Relaxed structures from a DFT study of Bi on C's site in B4C (Cm)

They can include metastable forms and reference structures, such as a clean host or a free molecule. Learned potentials proposed many of the starting structures, and made any amorphous part.

A periodic cell (B96BiC23, charge -1), relaxed in HSE06 with forces of up to 0.26 eV/Å left:
120
Lattice="-4.8622 0 8.8409 -8.7521 -5.594 -0.0004 8.7521 -5.594 0.0004" pbc="T T T"
B -4.34 -8.406 0.017
C -2.625 -8.391 0.002
B 0.926 -9.735 0.422
B 0.929 -1.447 0.43
B 0.866 -7.023 0.518
B 5.274 -6.955 0.528
B -3.474 -4.249 0.543
B 0.856 -4.173 0.525
B 5.268 -4.24 0.539
B -3.478 -6.956 0.556
B -6.302 -6.503 1.247
B -6.301 -4.681 1.243
B -0.519 -10.252 1.294
B -1.974 -1.904 1.341
B -0.522 -0.937 1.296
B -1.981 -9.291 1.353
B -4.916 -7.5 1.411
B -1.994 -7.496 1.356
B 3.821 -7.477 1.42
B -0.58 -6.503 1.439
B 2.376 -6.497 1.354
B -0.578 -4.692 1.441
B 2.373 -4.7 1.354
B -4.907 -3.684 1.404
B -1.986 -3.7 1.365
B 3.813 -3.711 1.438
B 1.037 -9.731 2.131
B 1.044 -1.456 2.144
B -3.441 -6.973 2.284
B 0.929 -7.023 2.28
B 5.33 -6.963 2.274
B -3.428 -4.207 2.282
B 0.931 -4.171 2.28
B 5.322 -4.222 2.28
B -8.521 -5.607 2.475
B -6.818 -5.592 2.646
B -2.575 -8.372 2.792
B 1.816 -5.597 2.802
B -2.55 -2.79 2.804
B -4.371 -8.399 2.902
B 0.017 -5.593 2.913
B -4.354 -2.785 2.893
C 1.016 -8.434 3.092
C -3.309 -5.587 3.109
C 5.396 -5.595 3.071
C 1.039 -2.761 3.082
B -0.345 -8.371 3.605
B -4.649 -5.599 3.592
B -0.306 -2.753 3.598
B 4.104 -5.601 3.664
C -1.699 -8.292 4.108
C -6.007 -5.594 4.058
C 2.737 -5.593 4.108
C -1.638 -2.811 4.127
C -5.116 -8.388 4.396
B 1.915 -8.404 4.429
B -2.445 -5.571 4.435
C -0.708 -5.582 4.412
Bi -9.08 -5.362 4.391
C -5.097 -2.787 4.381
B 1.901 -2.792 4.434
B 6.101 -5.571 4.495
B 2.788 -6.962 4.945
B -5.915 -4.223 4.949
B 2.776 -4.23 4.95
B -1.879 -9.58 5.036
B -5.972 -6.958 4.953
B -1.583 -6.973 4.956
B -1.558 -4.169 4.961
B -1.696 -1.499 5.047
B -4.496 -9.279 5.773
B -4.455 -7.481 5.754
B -0.066 -6.497 5.78
B -0.06 -4.705 5.78
B -4.401 -3.677 5.753
B -4.457 -1.897 5.754
B -3.154 -10.296 5.881
B 1.366 -7.492 5.866
B -3.019 -6.484 5.871
B -2.995 -4.672 5.866
B 1.365 -3.725 5.874
B -3.103 -0.891 5.879
B -7.373 -7.559 5.953
B -7.284 -3.675 5.964
B -8.77 -6.66 6.124
B -8.32 -4.906 6.405
B -1.492 -7.01 6.705
B 2.884 -6.972 6.686
B -5.857 -6.945 6.708
B -10.145 -4.163 6.675
B -5.757 -4.22 6.702
B -1.484 -4.182 6.71
B 2.868 -4.213 6.693
B -1.548 -1.451 6.768
B -4.991 -8.374 7.204
B -0.617 -5.597 7.228
B -4.948 -2.791 7.193
B -11.211 -5.574 7.317
B -2.42 -5.596 7.344
B -6.757 -8.407 7.363
B -9.495 -5.633 7.418
B -6.715 -2.779 7.355
C -1.31 -8.381 7.522
C -5.779 -5.575 7.521
C 3.028 -5.595 7.473
B -7.293 -5.501 7.61
C -1.337 -2.845 7.564
B -2.661 -8.402 7.955
B 1.69 -5.592 7.971
B -2.677 -2.833 7.999
C -4.006 -8.36 8.452
C 0.357 -5.594 8.502
C -4.019 -2.825 8.475
C -8.437 -5.621 8.616
C -11.869 -5.588 8.757
B -4.929 -5.602 8.837
C -3.155 -5.595 8.83
B 3.925 -5.593 8.751
B -9.196 -2.793 8.837
C -7.47 -2.806 8.833

A periodic cell (B96BiC23, charge -2, net moment 1 μB), relaxed in HSE06 with forces of up to 0.25 eV/Å left:
120
Lattice="-4.8622 0 8.8409 -8.7521 -5.594 -0.0004 8.7521 -5.594 0.0004" pbc="T T T"
B -4.342 -8.406 0.003
C -2.617 -8.386 -0.001
B -4.345 -2.796 0
B 0.921 -9.747 0.436
B 0.926 -1.453 0.433
B 0.856 -7.023 0.519
B 5.267 -6.961 0.528
B 0.855 -4.178 0.519
B 5.27 -4.24 0.528
B -3.498 -6.952 0.564
B -3.494 -4.244 0.56
B -0.528 -10.261 1.305
B -6.309 -6.512 1.254
B -6.31 -4.69 1.252
B -1.985 -1.912 1.345
B -0.526 -0.943 1.305
B -1.985 -9.294 1.351
B -4.923 -7.516 1.412
B -2 -7.497 1.359
B 3.809 -7.479 1.421
B -0.585 -6.506 1.441
B 2.367 -6.498 1.356
B -0.585 -4.693 1.439
B 2.367 -4.704 1.354
B -4.923 -3.684 1.412
B -1.999 -3.707 1.362
B 3.811 -3.72 1.425
B 1.028 -9.743 2.148
B 1.032 -1.46 2.146
B -3.447 -6.99 2.29
B 0.923 -7.03 2.284
B 5.316 -6.971 2.269
B -3.446 -4.212 2.287
B 0.922 -4.173 2.284
B 5.316 -4.232 2.271
B -8.539 -5.604 2.501
B -6.83 -5.601 2.656
B -2.571 -8.39 2.794
B 1.822 -5.6 2.805
B -2.57 -2.809 2.793
B -4.368 -8.419 2.897
B 0.017 -5.601 2.912
B -4.369 -2.785 2.896
C 5.382 -5.604 3.046
C 1.007 -8.44 3.097
C -3.317 -5.601 3.11
C 1.011 -2.763 3.097
B -0.346 -8.492 3.638
B -4.654 -5.6 3.597
B -0.34 -2.716 3.636
B 4.153 -5.603 3.773
C -1.695 -8.335 4.118
C -6.011 -5.601 4.066
C 2.742 -5.6 4.114
C -1.689 -2.86 4.117
C -5.106 -8.407 4.39
B 1.908 -8.406 4.431
B -2.443 -5.599 4.432
C -0.706 -5.599 4.41
C -5.107 -2.792 4.388
B 1.911 -2.798 4.431
Bi -9.085 -5.593 4.465
B 6.077 -5.603 4.47
B -1.851 -9.646 5.015
B -5.938 -6.975 4.957
B -1.571 -7.002 4.952
B 2.769 -6.964 4.951
B -5.935 -4.228 4.956
B -1.572 -4.197 4.953
B 2.775 -4.238 4.952
B -1.845 -1.549 5.017
B -3.165 -10.318 5.848
B -4.482 -9.291 5.759
B -4.42 -7.504 5.755
B -0.064 -6.499 5.778
B -0.063 -4.704 5.777
B -4.419 -3.697 5.755
B -4.483 -1.909 5.755
B -3.165 -0.884 5.849
B 1.365 -7.489 5.875
B -3.003 -6.504 5.866
B -3.003 -4.694 5.865
B 1.368 -3.714 5.877
B -7.291 -7.556 5.964
B -7.289 -3.648 5.969
B -8.407 -6.458 6.424
B -8.402 -4.751 6.422
B -5.786 -6.965 6.712
B -1.488 -7.014 6.704
B 2.878 -6.98 6.696
B -10.172 -4.165 6.676
B -5.783 -4.236 6.711
B -1.488 -4.186 6.705
B 2.881 -4.221 6.697
B -1.419 -1.441 6.68
B -4.956 -8.395 7.2
B -0.619 -5.6 7.224
B -4.954 -2.805 7.198
B -11.221 -5.604 7.299
B -2.424 -5.601 7.342
B -6.717 -8.423 7.368
B -6.716 -2.78 7.368
C -1.32 -8.376 7.524
B -9.527 -5.598 7.458
C -5.823 -5.6 7.512
C 3.031 -5.602 7.478
C -1.316 -2.827 7.526
B -7.39 -5.603 7.574
B -2.662 -8.412 7.963
B 1.69 -5.598 7.97
B -2.66 -2.788 7.96
C -4.001 -8.373 8.469
C 0.356 -5.6 8.498
C -3.999 -2.827 8.466
C -8.488 -5.601 8.664
C -11.872 -5.598 8.756
B -4.962 -5.602 8.831
C -3.167 -5.6 8.827
C -7.48 -2.812 8.838
B -4.831 -0.008 8.76

A periodic cell (B96BiC23, charge +3), relaxed in HSE06 with forces of up to 0.13 eV/Å left:
120
Lattice="-4.8622 0 8.8409 -8.7521 -5.594 -0.0004 8.7521 -5.594 0.0004" pbc="T T T"
B -4.326 -8.395 0.004
B -4.326 -2.783 0.002
B 0.925 -9.72 0.448
B 0.93 -1.466 0.437
B -3.487 -6.953 0.526
B 0.896 -7.028 0.495
B 5.265 -6.934 0.525
B -3.481 -4.224 0.523
B 0.896 -4.153 0.495
B 5.273 -4.243 0.522
B -0.543 -10.239 1.344
B -1.985 -9.278 1.349
B -1.989 -7.477 1.347
B -6.31 -6.503 1.256
B 2.381 -6.487 1.338
B -6.312 -4.684 1.253
B 2.381 -4.69 1.338
B -1.989 -1.906 1.346
B -0.535 -0.955 1.333
B -4.926 -7.494 1.385
B 3.805 -7.466 1.407
B -0.558 -6.501 1.414
B -0.56 -4.679 1.412
B -4.923 -3.69 1.388
B -1.989 -3.705 1.35
B 3.811 -3.713 1.412
B 1.038 -9.715 2.166
B 1.039 -1.47 2.161
B -3.448 -6.961 2.263
B 0.942 -7.016 2.26
B 5.32 -6.963 2.275
B -3.445 -4.222 2.262
B 0.939 -4.163 2.26
B 5.325 -4.217 2.273
B -8.499 -5.596 2.493
B -6.803 -5.593 2.656
B -2.585 -8.367 2.789
B 1.822 -5.588 2.779
B -2.589 -2.811 2.788
B -4.382 -8.386 2.884
B 0.026 -5.59 2.892
B -4.384 -2.801 2.883
C 1.026 -8.413 3.089
C -3.327 -5.592 3.089
C 5.479 -5.592 3.095
C 1.02 -2.769 3.091
B -0.341 -8.351 3.543
B 4.122 -5.593 3.549
B -0.347 -2.829 3.547
B -4.658 -5.591 3.599
C -1.678 -8.334 4.094
C -6.021 -5.589 4.069
C 2.776 -5.59 4.061
C -1.686 -2.847 4.096
C -5.134 -8.377 4.374
B 1.899 -8.367 4.417
B -2.455 -5.592 4.406
C -0.712 -5.587 4.388
C -5.131 -2.801 4.375
B 1.897 -2.815 4.416
B 6.254 -5.593 4.473
Bi -8.862 -5.588 4.614
B -5.997 -6.953 4.946
B -1.58 -6.99 4.928
B 2.795 -6.94 4.92
B -5.993 -4.227 4.947
B -1.587 -4.191 4.928
B 2.795 -4.24 4.918
B -1.739 -9.605 5.04
B -1.741 -1.569 5.033
B -4.495 -9.26 5.726
B -4.469 -7.467 5.743
B -0.062 -4.706 5.749
B -4.469 -3.713 5.746
B -4.496 -1.92 5.728
B -3.147 -10.271 5.847
B 1.377 -7.422 5.848
B -3.026 -6.494 5.849
B -0.059 -6.468 5.751
B -3.03 -4.688 5.847
B 1.379 -3.759 5.849
B -3.146 -0.904 5.852
B -7.38 -7.595 5.951
B -7.378 -3.583 5.956
B -9.02 -7.2 6.302
B -9.023 -3.991 6.293
B -5.879 -6.966 6.713
B -1.488 -6.997 6.674
B 2.897 -6.954 6.685
B -5.878 -4.213 6.711
B -1.496 -4.18 6.674
B 2.896 -4.228 6.679
B -1.774 -9.79 6.777
B -1.769 -1.379 6.772
B -4.953 -8.38 7.194
B -0.615 -5.587 7.221
B -4.954 -2.798 7.197
B -9.454 -5.58 7.282
B -6.727 -8.427 7.378
C -1.165 -8.405 7.43
B -11.295 -5.586 7.372
B -2.415 -5.591 7.352
B -6.725 -2.754 7.379
C -1.15 -2.759 7.42
C -5.763 -5.589 7.529
C 3.039 -5.587 7.488
B -2.561 -2.804 7.833
B -2.567 -8.396 7.869
B -7.104 -5.59 8.025
B 1.689 -5.592 7.961
C -3.919 -8.368 8.425
C -3.905 -2.817 8.416
C -8.458 -5.59 8.515
C 0.353 -5.588 8.488
C -7.471 -8.4 8.835
C -11.899 -5.592 8.812
B -4.86 -5.591 8.829
C -3.135 -5.589 8.823
B 3.902 -5.6 8.787
C -7.466 -2.777 8.839

A periodic cell (B96BiC23, charge +2, net moment 1 μB), relaxed in HSE06 with forces of up to 0.30 eV/Å left:
120
Lattice="-4.8622 0 8.8409 -8.7521 -5.594 -0.0004 8.7521 -5.594 0.0004" pbc="T T T"
B -4.336 -8.418 0.02
B -0.005 -5.597 0.003
B -4.334 -2.778 0.016
B 0.935 -9.734 0.402
B 0.931 -1.462 0.403
B -3.478 -6.971 0.544
B 0.865 -7.028 0.522
B 5.27 -6.942 0.536
B 5.275 -4.251 0.537
B -3.475 -4.222 0.541
B 0.864 -4.165 0.524
B -6.292 -6.517 1.228
B -6.29 -4.686 1.224
B -0.518 -10.242 1.261
B -1.968 -9.292 1.337
B 2.378 -6.498 1.349
B 2.38 -4.697 1.348
B -1.97 -1.904 1.333
B -0.518 -0.95 1.261
B -4.907 -7.505 1.409
B -1.982 -7.496 1.358
B 3.821 -7.471 1.437
B -0.571 -6.5 1.439
B -0.57 -4.69 1.439
B -4.907 -3.689 1.408
B -1.983 -3.7 1.359
B 3.825 -3.72 1.444
B 1.054 -9.723 2.108
B 1.054 -1.47 2.11
B -3.426 -6.974 2.283
B 0.936 -7.021 2.273
B 5.339 -6.968 2.287
B -3.426 -4.22 2.28
B 0.936 -4.171 2.276
B 5.344 -4.225 2.287
B -8.49 -5.597 2.392
B -6.801 -5.598 2.62
B -2.551 -8.385 2.804
B 1.815 -5.596 2.794
B -2.554 -2.805 2.803
B -4.352 -8.396 2.906
B 0.019 -5.596 2.918
B -4.354 -2.801 2.903
C 1.047 -8.439 3.065
C -3.309 -5.597 3.103
C 5.464 -5.597 3.106
C 1.047 -2.754 3.069
B -0.304 -8.332 3.549
B 4.098 -5.599 3.539
B -4.652 -5.598 3.587
B -0.304 -2.856 3.551
C -6.019 -5.598 4.041
C -1.633 -8.343 4.117
C 2.768 -5.595 4.075
C -1.636 -2.847 4.112
Bi -9.083 -5.594 4.285
C -5.104 -8.385 4.386
B 1.916 -8.398 4.406
B -2.45 -5.596 4.432
C -0.71 -5.595 4.412
C -5.105 -2.808 4.382
B 1.916 -2.796 4.409
B 6.137 -5.597 4.525
B -5.967 -6.954 4.934
B 2.801 -6.962 4.922
B -5.966 -4.24 4.931
B 2.8 -4.231 4.924
B -1.569 -6.996 4.96
B -1.572 -4.194 4.961
B -1.709 -9.598 5.087
B -1.707 -1.596 5.087
B -4.452 -3.719 5.75
B -4.475 -9.269 5.759
B -4.451 -7.48 5.75
B 1.363 -7.467 5.841
B -0.06 -6.486 5.774
B -0.062 -4.704 5.774
B 1.364 -3.722 5.846
B -4.474 -1.929 5.754
B -3.082 -10.263 5.922
B -7.362 -7.54 5.914
B -3.015 -6.5 5.866
B -3.016 -4.692 5.865
B -7.36 -3.649 5.911
B -3.078 -0.926 5.923
B -8.851 -6.762 6.096
B -8.859 -4.424 6.097
B -5.869 -6.962 6.697
B -1.487 -7.005 6.708
B 2.877 -6.971 6.669
B -5.871 -4.23 6.693
B -1.49 -4.184 6.709
B 2.875 -4.222 6.669
B -1.596 -9.733 6.801
B -1.589 -1.462 6.802
B -4.995 -8.378 7.194
B -0.613 -5.593 7.229
B -4.995 -2.814 7.193
B -9.396 -5.593 7.311
B -2.416 -5.596 7.343
B -6.763 -2.779 7.348
B -6.763 -8.414 7.351
B -11.185 -5.598 7.353
C -5.748 -5.594 7.525
C 3.023 -5.595 7.454
C -1.331 -8.341 7.574
C -1.34 -2.849 7.578
B -2.682 -8.322 8.001
B -7.082 -5.597 8.037
B 1.687 -5.596 7.967
B -2.688 -2.877 8.005
C -4.034 -8.354 8.45
C 0.356 -5.595 8.504
C -4.04 -2.841 8.45
C -8.42 -5.598 8.561
B 3.926 -5.601 8.725
C -7.486 -8.404 8.831
C -11.866 -5.597 8.757
C -3.139 -5.596 8.829
C -7.482 -2.789 8.832

A periodic cell (B96BiC23, charge -3), relaxed in HSE06:
120
Lattice="-4.8622 0 8.8409 -8.7521 -5.594 -0.0004 8.7521 -5.594 0.0004" pbc="T T T"
B -4.384 -2.809 -0.001
B 4.408 -2.821 0.012
B 0.911 -9.736 0.422
B -3.474 -6.961 0.536
B 0.86 -7.022 0.515
B 5.166 -6.955 0.53
B -3.49 -4.257 0.532
B 5.259 -4.268 0.534
B 0.855 -4.17 0.533
B 0.792 -1.42 0.53
B -0.929 -0.734 0.979
B -0.537 -10.212 1.244
B -1.98 -9.256 1.325
B -1.998 -7.481 1.342
B -6.25 -6.498 1.286
B -6.286 -4.71 1.268
B -2.058 -1.931 1.294
B -4.895 -7.5 1.405
B 3.777 -7.51 1.427
B -0.582 -6.501 1.435
B 2.358 -6.511 1.358
B -0.58 -4.692 1.442
B 2.374 -4.709 1.355
B -4.928 -3.708 1.415
B -2.002 -3.709 1.361
B 3.82 -3.714 1.44
B -7.736 -4.197 2.131
B -7.545 -7.067 2.188
B -3.431 -6.969 2.269
B 0.917 -7.039 2.28
B 5.291 -6.981 2.264
B -8.623 -5.794 2.303
B -3.437 -4.22 2.276
B 0.938 -4.183 2.288
B 5.331 -4.219 2.27
B -6.797 -5.613 2.653
B -2.568 -8.364 2.78
B 1.81 -5.612 2.803
B -2.561 -2.803 2.792
B -4.359 -8.396 2.896
B 0.013 -5.6 2.914
B -4.359 -2.802 2.903
C 1.012 -8.458 3.09
C -3.318 -5.595 3.102
C 5.393 -5.6 3.058
C 1.076 -2.79 3.093
B -4.698 -5.584 3.491
B -0.344 -8.41 3.61
B -0.283 -2.72 3.561
B 4.104 -5.607 3.657
C -1.698 -8.29 4.103
C -6.005 -5.59 4.088
C 2.74 -5.599 4.103
C -1.622 -2.812 4.102
Bi -9.065 -5.39 4.293
C -5.1 -8.378 4.394
B -2.456 -5.57 4.433
C -0.71 -5.584 4.411
B -6.836 -2.816 4.429
C -5.093 -2.797 4.394
B 1.917 -2.804 4.439
B 6.111 -5.578 4.482
B 2.791 -4.228 4.946
B -1.861 -9.599 5.009
B -5.963 -6.955 4.952
B -1.581 -6.969 4.956
B 2.791 -6.967 4.951
B -5.903 -4.223 4.957
B -1.548 -4.169 4.955
B -1.688 -1.501 5.035
B -4.491 -9.279 5.77
B -4.447 -7.48 5.754
B -0.053 -6.494 5.779
B -0.043 -4.703 5.781
B -4.394 -3.674 5.773
B -4.463 -1.895 5.768
B -3.142 -10.3 5.87
B -7.371 -7.56 5.938
B 1.368 -7.492 5.86
B -3.01 -6.479 5.874
B -2.985 -4.672 5.87
B 1.378 -3.725 5.869
B -3.099 -0.896 5.871
B -7.282 -3.676 5.953
B -8.785 -6.668 6.075
B -8.315 -4.919 6.358
B -10.137 -4.174 6.645
B -1.475 -7.004 6.706
B -5.857 -6.948 6.703
B 2.871 -6.944 6.697
B -5.757 -4.21 6.71
B -1.472 -4.187 6.715
B 2.863 -4.223 6.677
B -1.549 -1.456 6.757
B -4.993 -8.378 7.194
B -0.543 -5.595 7.241
B -4.956 -2.78 7.211
B -6.758 -8.416 7.347
B -11.204 -5.578 7.316
B -2.391 -5.595 7.347
B -9.486 -5.644 7.383
C 3.02 -5.561 7.426
B -6.738 -2.767 7.352
C -1.33 -8.396 7.502
C -5.78 -5.574 7.52
B -7.296 -5.5 7.587
C -1.372 -2.844 7.571
B -2.677 -8.417 7.945
B -2.706 -2.774 8.054
C -4.012 -8.35 8.452
B 1.943 -5.733 8.486
C 0.407 -5.62 8.527
C -4.051 -2.798 8.522
B -4.765 -11.156 8.643
C -8.442 -5.625 8.591
C -7.492 -8.389 8.827
C -11.837 -5.577 8.77
B -4.929 -5.599 8.836
C -3.15 -5.594 8.831
C -7.528 -2.828 8.822

A periodic cell (B96BiC23, charge +1), relaxed in DD-RSH-CAM with forces of up to 0.13 eV/Å left:
120
Lattice="-4.8622 0 8.8409 -8.7521 -5.594 -0.0004 8.7521 -5.594 0.0004" pbc="T T T"
B -4.34 -8.413 0.015
B -0.008 -5.597 0.006
B -4.339 -2.782 0.014
B 0.937 -9.733 0.396
B 0.937 -1.46 0.396
B -3.477 -6.969 0.548
B 0.862 -7.029 0.527
B 5.271 -6.944 0.538
B -3.477 -4.223 0.547
B 0.862 -4.163 0.527
B 5.271 -4.249 0.538
B -0.514 -10.243 1.244
B -6.29 -6.513 1.226
B -6.288 -4.685 1.223
B -0.515 -0.947 1.246
B -1.972 -9.296 1.339
B -1.971 -1.903 1.335
B -4.906 -7.501 1.409
B -1.984 -7.498 1.361
B 3.822 -7.475 1.44
B -0.576 -6.5 1.443
B 2.377 -6.5 1.356
B -0.574 -4.688 1.44
B 2.378 -4.696 1.354
B -4.908 -3.688 1.411
B -1.985 -3.699 1.363
B 3.822 -3.714 1.443
B 1.055 -9.723 2.105
B 1.055 -1.468 2.105
B -3.427 -6.975 2.287
B 0.931 -7.023 2.28
B 5.338 -6.965 2.288
B -3.427 -4.218 2.286
B 0.932 -4.168 2.281
B 5.337 -4.227 2.288
B -8.49 -5.596 2.372
B -6.805 -5.596 2.62
B -2.55 -8.39 2.807
B 1.805 -5.595 2.802
B -2.55 -2.803 2.806
B -4.355 -8.395 2.909
B 0.011 -5.595 2.923
B -4.355 -2.797 2.908
C 1.043 -8.443 3.069
C -3.314 -5.597 3.109
C 5.401 -5.597 3.106
C 1.043 -2.749 3.071
B -0.304 -8.351 3.568
B -4.658 -5.596 3.594
B 4.053 -5.597 3.56
B -0.305 -2.841 3.569
C -6.026 -5.597 4.044
C -1.636 -8.339 4.124
C 2.731 -5.595 4.099
C -1.638 -2.854 4.123
Bi -9.136 -5.599 4.232
C -5.106 -8.388 4.39
B 1.907 -8.406 4.418
B -2.455 -5.598 4.437
C -0.717 -5.596 4.415
C -5.107 -2.805 4.388
B 1.907 -2.788 4.419
B 6.14 -5.599 4.507
B -5.972 -6.954 4.94
B 2.788 -6.967 4.936
B -5.973 -4.24 4.939
B 2.789 -4.226 4.937
B -1.575 -6.997 4.965
B -1.576 -4.197 4.965
B -1.717 -9.612 5.071
B -1.72 -1.58 5.067
B -4.473 -9.28 5.771
B -4.453 -7.485 5.752
B -0.066 -6.493 5.782
B -0.065 -4.704 5.779
B -4.455 -3.714 5.753
B -4.471 -1.919 5.768
B -3.078 -10.269 5.91
B -7.371 -7.53 5.937
B 1.359 -7.475 5.857
B -3.021 -6.5 5.873
B -3.021 -4.69 5.871
B -7.373 -3.658 5.937
B 1.357 -3.714 5.861
B -3.08 -0.921 5.913
B -8.801 -6.661 6.079
B -8.803 -4.531 6.075
B -5.868 -6.965 6.701
B -1.492 -7.01 6.712
B 2.874 -6.975 6.676
B -5.871 -4.227 6.7
B -1.492 -4.182 6.712
B 2.873 -4.218 6.676
B -1.553 -9.734 6.78
B -1.554 -1.458 6.778
B -4.998 -8.382 7.198
B -0.615 -5.596 7.233
B -4.999 -2.811 7.197
B -11.176 -5.596 7.34
B -9.394 -5.594 7.323
B -2.419 -5.596 7.348
B -6.764 -8.413 7.352
C 3.028 -5.597 7.45
B -6.765 -2.779 7.351
C -5.748 -5.596 7.53
C -1.343 -8.352 7.573
C -1.341 -2.84 7.571
B -2.689 -8.321 8
B -7.087 -5.597 8.03
B 1.693 -5.595 7.965
B -2.689 -2.87 7.995
C -4.038 -2.843 8.45
C -4.038 -8.349 8.451
C 0.36 -5.596 8.504
C -8.417 -5.595 8.572
C -11.854 -5.596 8.746
B 3.936 -5.598 8.712
C -7.488 -8.4 8.833
C -3.142 -5.596 8.833
C -7.488 -2.793 8.831

A periodic cell (B96BiC23, net moment 1 μB), relaxed in DD-RSH-CAM with forces of up to 0.17 eV/Å left:
120
Lattice="-4.8622 0 8.8409 -8.7521 -5.594 -0.0004 8.7521 -5.594 0.0004" pbc="T T T"
B -4.337 -8.408 0.018
C -2.623 -8.391 0
B -4.335 -2.788 0.003
B 0.93 -9.731 0.414
B 0.935 -1.452 0.421
B 0.857 -7.02 0.52
B 5.274 -6.949 0.532
B 0.849 -4.171 0.525
B 5.271 -4.244 0.54
B -3.472 -6.96 0.557
B -3.476 -4.238 0.55
B -6.293 -6.505 1.241
B -6.294 -4.68 1.236
B -0.516 -10.249 1.279
B -1.972 -1.902 1.343
B -0.518 -0.943 1.281
B -1.975 -9.293 1.35
B -4.909 -7.5 1.411
B -1.989 -7.496 1.359
B 3.82 -7.473 1.427
B -0.584 -6.503 1.442
B 2.372 -6.496 1.353
B -0.583 -4.689 1.444
B 2.37 -4.698 1.352
B -4.907 -3.684 1.408
B -1.986 -3.698 1.369
B 3.816 -3.713 1.441
B 1.047 -9.727 2.122
B 1.054 -1.463 2.133
B -3.434 -6.972 2.288
B 0.928 -7.023 2.28
B 5.333 -6.963 2.282
B -3.426 -4.211 2.288
B 0.929 -4.169 2.28
B 5.329 -4.225 2.286
B -8.503 -5.606 2.436
B -6.808 -5.592 2.639
B -2.565 -8.377 2.797
B 1.805 -5.595 2.802
B -2.55 -2.793 2.81
B -4.363 -8.396 2.909
B 0.011 -5.593 2.921
B -4.356 -2.789 2.902
C 1.028 -8.44 3.087
C -3.309 -5.59 3.112
C 5.4 -5.596 3.093
C 1.045 -2.758 3.08
B -0.329 -8.351 3.585
B -4.65 -5.599 3.596
B 4.067 -5.605 3.59
B -0.301 -2.785 3.586
C -1.675 -8.301 4.116
C -6.013 -5.594 4.056
C 2.731 -5.595 4.103
C -1.633 -2.824 4.128
Bi -9.112 -5.415 4.329
C -5.107 -8.388 4.396
B 1.914 -8.406 4.428
B -2.445 -5.577 4.436
C -0.709 -5.586 4.416
C -5.098 -2.79 4.385
B 1.909 -2.793 4.427
B 6.125 -5.577 4.499
B -5.97 -6.956 4.948
B 2.79 -6.963 4.942
B -5.923 -4.227 4.946
B 2.793 -4.23 4.946
B -1.87 -9.576 5.026
B -1.578 -6.976 4.963
B -1.559 -4.177 4.965
B -1.682 -1.527 5.053
B -4.475 -9.272 5.783
B -4.452 -7.477 5.756
B -0.063 -6.498 5.786
B -0.056 -4.706 5.783
B -4.406 -3.682 5.751
B -4.455 -1.898 5.758
B -3.108 -10.285 5.913
B -7.37 -7.549 5.946
B 1.365 -7.49 5.869
B -3.018 -6.487 5.873
B -2.998 -4.675 5.868
B 1.369 -3.724 5.87
B -3.078 -0.91 5.893
B -7.29 -3.678 5.974
B -8.78 -6.659 6.108
B -8.478 -4.802 6.326
B -1.49 -7.012 6.711
B 2.886 -6.968 6.684
B -5.864 -6.946 6.705
B -10.195 -4.161 6.713
B -5.771 -4.217 6.699
B -1.482 -4.182 6.714
B 2.878 -4.214 6.691
B -1.554 -1.461 6.777
B -4.992 -8.371 7.206
B -0.615 -5.598 7.234
B -4.954 -2.791 7.196
B -11.2 -5.586 7.333
B -2.422 -5.596 7.349
B -6.758 -8.408 7.362
B -9.468 -5.639 7.414
B -6.72 -2.773 7.363
C -1.324 -8.377 7.541
C -5.8 -5.573 7.517
C 3.032 -5.593 7.468
C -1.337 -2.846 7.57
B -7.285 -5.482 7.674
B -2.671 -8.363 7.983
B 1.693 -5.592 7.972
B -2.678 -2.854 8.008
C -4.02 -8.352 8.456
C 0.359 -5.594 8.505
C -4.024 -2.83 8.47
C -8.437 -5.613 8.616
B 3.93 -5.594 8.74
C -11.864 -5.59 8.757
B -4.937 -5.598 8.837
C -3.162 -5.594 8.828
C -7.473 -2.801 8.836
